Calculated properties

With DFT (PBE), we obtain for AlIn (space group R-3m, No. 166) (remark: doubtful) a total energy with respect to the P4/mmm-ordered phase of 5.893 meV/atom.
Calculations on CNNb2 (space group Imma, No. 74) with DFT (PBE) (remark: doubtful: it includes the strain energy of another functional's geometry) yield a total energy with respect to the P4/mmm-ordered phase of -20.70 meV/atom.